DFT results

amorphous HfO2 with 6.7 OH per nm², surface Hf atom (bonded to 6 O, and to Cl of the adsorbate; 1.3 Å below the adsorbate-free surface's top heavy atom) beside reacted SiH3Cl (split into SiH3 (on O) and Cl (on Hf)), coverage 0.84 per nm²
functional: r2SCAN ΔSCF on r2SCAN+rVV10 geometries
remark: its lab check passed, but had no case like this; one small patch, and a learned potential made the glass; its calibration, in a metal, may not carry over; other products may be lower; less sure for a transition metal in a compound
BE(Hf 4f7/2) relative to E<sub>vac</sub> of the surface prior to adsorption (single-line experimental calibration): 21.41 eV

(100) face of silicon, 2×1 reconstructed and covered with one hydrogen per dimer atom, after 0.8 hydrogen atoms per square nanometer are swapped for bromine, recoil ejection of SiBr from the surface, kick along the outward normal to the group SiBr as a whole, which has 3 Si-Si bonds to the surface and whose Si lies 2.08 Å below the highest atom, 1.18 nm² cell at 0 K, one trajectory after a recoil of 19.06 eV, the departing fragment being the kicked atoms with any ligands that hung on them, less any that have broken away
functional: r2SCAN molecular dynamics
force opposing the fragment's departure at 72.03 fs: 1.67 eV/Å
force opposing the fragment's departure at 85.81 fs: 1.38 eV/Å
force opposing the fragment's departure at 98.13 fs: 1.09 eV/Å

Pca2₁ ZrO<sub>2</sub> with 6.25% Mg on cation sites, compensated by vacancies on 3.12% of O sites, (111) film, 0% biaxial strain, Zr<sub>30</sub>Mg<sub>2</sub>O<sub>62</sub> SQS cell, homogeneous polarization switching via the tetragonal phase
functional: r2SCAN+rVV10
remark: not checked against measurements; the tetragonal structure is distorted
ferroelectric switching energy barrier: 13.5 meV per formula unit
energy of the polarization-reversed state with respect to the starting state, for a fixed dopant arrangement: 0.8 meV per formula unit
switched charge density along c divided by two (P<sub>s</sub>): 43.9 μC cm⁻²
OOP spontaneous polarization: 25.4 μC cm⁻²

ordered Hf<sub>0.5</sub>Zr<sub>0.5</sub>O<sub>2</sub> (Pc), C-C pair (C<sub>O</sub>–C<sub>O</sub>), polar orthorhombic phase, Hf and Zr in alternate (001) planes, charge -1, spin 1/2, on the O site with 2 Hf and 2 Zr at a mean 2.19 Å and the O site with 2 Hf and 2 Zr at a mean 2.19 Å, about C1 symmetry, nucleus: C with 1 C at 1.46 Å, 2 Zr at 2.16 to 2.17 Å and 2 Hf at 2.33 to 2.48 Å, part of the defect, 1.46 Å from the atom with the most spin
functional: DD-PBE0 on HSE06 geometries
remark: this charge is never the stable one
isotropic HFCC for ¹³C: -2.40 MHz
dipolar ¹³C hyperfine coupling constant T (A∥ = a<sub>iso</sub> + 2T): 17.2 MHz
spin-up minus spin-down electron count in the atom's Voronoi cell: 0.206 electrons

first transition state in the aqueous cleavage of the Si-O bond of Si(OH)3-OH by acid hydrolysis with H3O⁺, 4 further explicit waters, etchant at 1 mol/L, associative path; at this point: Si-O forms and H transfer
functional: ωB97M-V/SMD//B3LYP-D4
bond order (Wiberg) of the Si–O linkage to the departing fragment: 0.52
IAO charge on the central Si atom: 1.90 e
IAO charge on the leaving O: -0.76 e
Si-O WBO (bond being formed): 0.26

(101) surface of α-cristobalite SiO<sub>2</sub> with 4.9 Q³ silanols/nm², band of the Si-O stretch of OH bonded to Hf and Si (mixed with the torsion of OH bonded to Si; 2 modes per cell) at the reacting site before the step Hf-O-H* + GaMe3 → Hf-O-GaMe2* + CH4 (earlier: HfCl4 binds at O-H and loses Cl as HCl, then H2O replaces the grafted group's Cl with OH, releasing HCl (three times)), cell covering 1.6 square nanometres
functional: GGA-PBEsol
remark: not checked against measurements; rough, from few k-points
infrared intensity per cell, sum of the two in-plane polarizations: 320 km/mol

pristine TiN(100), ordered monolayer of the thiol C7H8S (R-SH → RS* + ½ H2, R = benzyl), 3.74 molecules per square nanometre, with 1 in the computational cell
functional: r2SCAN+rVV10 on rev-vdW-DF2 geometries
remark: this kind of calculation missed its lab check; such changes were mostly too negative
ΔΦ: 1.08 eV

O2 adsorbed on Ru(0001) precovered with 5.9 Cl per nm², 1.02 nm² cell
functional: RPBE//rev-vdW-DF2
remark: the same calculation in rev-vdW-DF2 missed its lab check on clean surfaces
adsorption energy (negative values indicate binding): -0.92 eV

Zn diffusion along the coincidence interface of Cu(001) with TiN(001), matched at 13:9 surface cells, rotated by 33.7°, TiN strained by 1.5% and 1.5%
functional: r²SCAN
remark: this method missed its lab check; an idealized interface
relative stability of substitutional Zn (energy above the lowest-energy Zn state there): 0.00 eV
substitutional zinc–copper vacancy pair energy relative to the most stable zinc state there: 0.27 eV
relative energy of the Zn interstitial or interstitialcy, referenced to the most stable Zn state there: 0.43 eV

product complex of the gas-phase silylation NbCp(CO)4 + SiH4 → Nb(SiH3)(CO)4 + CpH, spin-zero state
functional: PBE0-D3(BJ)//ωB97X-D3(BJ)
remark: not checked against measurements
H − H(separated reactants) at 298 K: 96.1 kJ/mol

amorphous In-Ga-Zn oxide (In:Ga:Zn = 1:1:2), Zn atom (bonded to 4 O; 3.18 Å from the defect) at interstitial H (charge +1; as a hydroxyl; nearest metals Ga at 2.5 Å, Zn at 2.6 Å, Ga at 2.7 Å, In at 2.7 Å and In at 2.8 Å)
functional: HSE06 on r2SCAN geometries
remark: such values missed their lab check; a learned potential made the glass; includes a lasting rearrangement of the glass
⁶⁷Zn quadrupolar coupling constant C_Q: 28.5 MHz

bare (010)-oriented β-Ga<sub>2</sub>O<sub>3</sub> surface, C atom (bonded to 3 F and C; C-F 1.33 to 1.35 Å, C-C 1.55 Å) of intact adsorbed hexafluoroacetylacetone (enol), surface coverage 0.73 nm⁻²
functional: r2SCAN ΔSCF on r2SCAN+rVV10 geometries
remark: not checked against measurements; the surface is metastable, as it has a lower form; at best metastable, as a reacted form is lower; a bond of the surface opens
C 1s core-level shift (CLS) referenced to C in gas-phase hfacH bound to 3 F and C with bond lengths to heavy atoms of 1.32, 1.34, 1.35 and 1.54 Å: -0.97 eV
initial-state part of the C 1s shift (relative to C bonded to 3 F and C in gaseous Hhfac, 1.32, 1.34, 1.35 and 1.54 Å from its heavy neighbours): 0.08 eV
final-state (screening) part of the C 1s shift (relative to C bonded to 3 F and C in gaseous Hhfac, 1.32, 1.34, 1.35 and 1.54 Å from its heavy neighbours): -1.05 eV

(Sr, Ta)-codoped t-HfO<sub>2</sub> (P42/nmc) with dopants on 6.25% and 12.5% of cation sites, respectively, unstressed, disorder represented by a single Hf<sub>26</sub>Ta<sub>4</sub>Sr<sub>2</sub>O<sub>64</sub> quasirandom cell
functional: r²SCAN
remark: the same calculation in r2SCAN+rVV10 missed its lab check; the tetragonal cell is distorted, and is tetragonal only on average
tr(ε^S)/3 (static, relative): 29.0
lowest principal static dielectric constant at constant strain: 25.2
intermediate principal value of the clamped static dielectric tensor: 29.7
ε<sub>max</sub>^S (static, largest principal value): 32.0

Mg/Ti co-substituted wurtzite GaN with cation-site fractions of 16.7% Mg and 16.7% Ti, film orientation (0001), biaxial strain 0%, one Ga<sub>32</sub>Mg<sub>8</sub>Ti<sub>8</sub>N<sub>48</sub> SQS, switching path: uniform, via layered hexagonal
functional: r2SCAN+rVV10
mean distance moved by the anions relative to the cations: 1.235 Å
Z* of an anion averaged over its travel: -3.01 e

β-Si3N4 (P63/m), C on Si's site next to Hf on Si's site, charge -2
functional: r²SCAN
remark: such values missed their lab check
initial-state shift in N 1s core-electron binding energy (ΔCEBE) from its perfect-crystal value, for a single atom 1.0 Å from the defect center: -0.21 eV
initial-state shift in N 1s core-electron binding energy (ΔCEBE) from its perfect-crystal value, for a single atom 2.0 Å from the defect center: -0.30 eV
initial-state shift in N 1s core-electron binding energy (ΔCEBE) from its perfect-crystal value, for a single atom 2.2 Å from the defect center: -1.58 eV
initial-state shift in N 1s core-electron binding energy (ΔCEBE) from its perfect-crystal value, for a single atom 2.5 Å from the defect center: -3.35 eV
initial-state shift in Si 2p core-electron binding energy (ΔCEBE) from its perfect-crystal value, for a single atom 2.7 Å from the defect center: -1.09 eV
initial-state shift in Si 2p core-electron binding energy (ΔCEBE) from its perfect-crystal value, for a single atom 2.8 Å from the defect center: -0.65 eV

nickel (Fm-3m), free-standing [100] NW (diameter 0.59 nm), 9-atom repeat unit
functional: r2SCAN on rescaled PBEsol geometries
remark: not checked against measurements
excess energy with respect to bulk at 0 K: 1.277 eV atom⁻¹
(E − E<sub>bulk</sub>)/A at 0 K (A the nominal surface area): 2.86 J m⁻²

alpha-beryllium monoxide, Li-H pair (Li<sub>Be</sub>–H<sub>i</sub>), charge 0, Cs symmetry, atom: the defect's H, with 1 O and 1 Li as neighbours
functional: r²SCAN
bond angle θ(O-H-Li): 156 deg
H···O distance to the nearest acceptor that the O–H bond points toward: 2.01 Å
R(O···O) to the nearest acceptor faced by the O–H group: 2.87 Å
∠O–H···O (nearest acceptor faced by O–H): 148 deg

diffusion of the pair of substitutional Ag and a vacancy on Si sites along the (112)[1-10] symmetric tilt grain boundary in C11b WSi2
functional: GGA-PBEsol
remark: not checked against measurements; may depend on the cell's width
migration energy along [1-10]: 2.18 eV
excess migration barrier over bulk for the easiest direction: 1.44 eV
migration barrier in the easiest direction minus the bulk's, plus the segregation energy: -1.12 eV

SiH<sub>3</sub>SiHSiH<sub>3</sub> on the Si-terminated (10-12) surface of NbSi<sub>2</sub> precovered with 6.5 Br/nm², 1.53 nm² of surface per periodic cell
functional: rev-vdW-DF2
remark: this method missed its lab check on clean surfaces; the surface itself rearranges; the layer rearranges into a higher form than its reference, and a lower one may exist; an adsorbed state may be short-lived
formation energy (reference species: SiH<sub>4</sub>(g), H<sub>2</sub>(g)): 0.06 eV
adsorption energy difference from the bare surface (positive if weaker): 1.71 eV

amorphous In-Ga mixed oxide with a molar In-to-Ga ratio of 1:5, Ga atom (with a share of the trapped electrons; neighbours O at 1.95, 1.96, 1.97 and 2.01 Å; nearest metal Ga at 2.50 Å; 1.85 Å from the defect) at an O vacancy (charge 0; the missing O was bonded to 4 Ga; nearest metals Ga at 1.9 Å, Ga at 1.9 Å, Ga at 2.4 Å, Ga at 2.8 Å and Ga at 3.1 Å)
functional: LAK ΔSCF on r2SCAN geometries
remark: not checked against measurements; a learned potential made the glass; includes a lasting rearrangement of the glass
E<sub>B</sub>(Ga 2p) − ⟨E<sub>B</sub>(Ga 2p, defect-free film)⟩: -0.83 eV

Nb_6 cluster on the clean MgO(100) surface, unreacted with the surface
functional: r2SCAN+rVV10
remark: this method missed its lab check
relative energy of the upright or heaped isomer with respect to the flat-lying isomer: -1.08 eV

amorphous In-Ga oxide (In:Ga = 1:2), Ga atom (bonded to 5 O at 1.90 to 2.01 Å), defect-free, quenched sample 4
functional: HSE06 on r2SCAN geometries
remark: such values missed their lab check; a learned potential made the glass
⁷¹Ga NMR quadrupolar coupling parameter C_Q: 19.4 MHz

reaction of SiH<sub>3</sub>CH<sub>3</sub> with H<sub>2</sub> to form SiH<sub>4</sub> and CH<sub>4</sub> in the gas phase
functional: ωB97X-D3(BJ)
d(Si-C) for the reacting bond of reactant 1: 1.87 Å
Mayer's bond order for the reacting silicon-carbon bond in the first-listed reactant: 1.10
q(Si) (Hirshfeld, reactant 1): 0.31 e
H-H bond length (reacting bond, second reactant): 0.76 Å
Mayer bond order for the H-H bond of the second reactant that undergoes reaction: 1.00

zinc-blende indium monophosphide, Si-vacancy pair (Si<sub>In</sub>–Va<sub>In</sub>), charge -2, atom: Si with 4 P at 2.23 to 2.31 Å, part of the defect
functional: HSE06 ΔSCF on r2SCAN geometries
remark: such values missed their lab check; one k-point can split like atoms by about 0.3 eV; the frozen core may make Si's shifts 10 to 20% too large
Si 2p BE shift referenced to the silicon-on-indium defect with charge +1: -0.95 eV

sapphire (aluminium oxide), Ge-O pair (Ge<sub>Al</sub>–O<sub>i</sub>), charge 0, spin 1/2, about C1 symmetry, nucleus: Al with 6 O at 1.82 to 2.13 Å, 1.85 Å from the atom with the most spin
functional: HSE
remark: this charge is never the stable one; the isotropic part lacks core polarization
²⁷Al isotropic hyperfine coupling constant: -14.1 MHz
axial part b of the aluminum-27 hyperfine interaction (A∥ = A<sub>iso</sub> + 2b): 0.83 MHz

zircon (ZrSiO<sub>4</sub>), vacant Si site (Va<sub>Si</sub>), charge 0, spin 1, about C1 symmetry, nucleus: O with 1 Si at 1.64 Å and 2 Zr at 2.17 to 2.24 Å, 2.65 Å from the atom with the most spin
functional: DD-PBE0 on HSE06 geometries
remark: a lower, rearranged state exists; the state is in doubt
¹⁷O Fermi contact term: -2.60 MHz
anisotropic part b of the ¹⁷O hyperfine interaction (A∥ = a<sub>iso</sub> + 2b): -1.92 MHz
quadrupolar coupling constant χ of oxygen-17: -2.46 MHz
spin-up minus spin-down electron count in the atom's Voronoi cell: 0.018 electrons

gaseous TaH(N(CH3)2)4
functional: ωB97X-D3(BJ)
permanent electric dipole moment (μ): 1.89 D

MoSe<sub>2</sub> (2H polytype, P63/mmc) containing 6.7×10²⁰ Ti atoms per cm³ on 4.17% of its Mo lattice sites, layered bulk crystal, periodic neutral dopants, pristine r2SCAN+rVV10 cell, no SOC
functional: r2SCAN on r2SCAN+rVV10 geometries
remark: not checked against measurements
energy of the lowest split conduction-band-edge level in the doped crystal relative to the undoped edge: 0.008 eV
spectral weight of the lowest level of the split conduction band edge: 46 %
doping-induced shift of the second-lowest level of the split conduction band edge: 0.081 eV
spectral weight (split conduction band edge, 2nd-lowest level): 46 %

amorphous In-Zn mixed oxide with a molar In-to-Zn ratio of 2:1, H atom (of a hydroxyl; nearest O at 0.967 and 2.71 Å; its O has Zn at 2.02 Å (which has 4 O), Zn at 2.09 Å (4 O), In at 2.33 Å (6 O)) at interstitial H (charge +1; as a hydroxyl; nearest metals Zn at 2.4 Å, Zn at 2.5 Å, Zn at 2.5 Å, In at 2.8 Å and Zn at 2.9 Å)
functional: r²SCAN
remark: such values missed their lab check, which had only other elements; a learned potential made the glass
C_Q(²H): 0.303 MHz
asymmetry η<sub>Q</sub> of the quadrupole coupling tensor: 0.01

β-ZrF4(100) with one added ZrF4 unit, reaction Zr(CH3CN)* + CH3CN(g) → Zr(CH3CN)2* at the added Zr atom (originally bonded to 6 F), 1.54 nm² cell
functional: r2SCAN+rVV10
remark: not checked against measurements
reaction energy for uptake of the ligand: -1.31 eV

ZrO2 (P21/c), baddeleyite structure, axes a < b < c, β = 99°, in tension along [010], other stresses relaxed
functional: GGA-PBEsol
remark: not checked against measurements; the functionals may not fail in the same way
engineering strain at the peak of the tensile stress–strain curve: 11.2 %

V_Ga near the Al<sub>2</sub>SiO<sub>5</sub>/GaN(0001) interface, GaN (000-1) N-face against Al<sub>2</sub>SiO<sub>5</sub>, interface 2, 1.5 Å into GaN, site bonded to 4 N
functional: HSE
remark: one site in one model; a metastable level; this method missed its lab check
ε(0/-1) − E<sub>VBM</sub>, GaN: 1.44 eV
distance below the GaN CBM of the Fermi level at which charge states 0 and -1 have equal formation energy: 1.77 eV
0/-1 CTL referenced to the VBM of amorphous Al<sub>2</sub>SiO<sub>5</sub>: 2.39 eV
(0/-1) charge transition level below the CBM of amorphous Al<sub>2</sub>SiO<sub>5</sub>: 3.32 eV